First-principles data

DFT-PBEsol run on Pt5Si3 in Amm2 finished: formation energy = -0.66 eV per atom
G0W0@r²SCAN run on Y₄InTe₃ in Cmmm finished: inelastic lifetime τ of 2 eV electrons in the G0W0 approximation = 5.8 fs, mean free path for inelastic scattering of 2 eV electrons at the G0W0 level = 2.3 nm, mean free path for inelastic scattering of 5 eV electrons at the G0W0 level = 0.6 nm, quasihole lifetime at 2 eV from one-shot GW = 2.6 fs, hole λ_inel (2 eV, G₀W₀) = 0.8 nm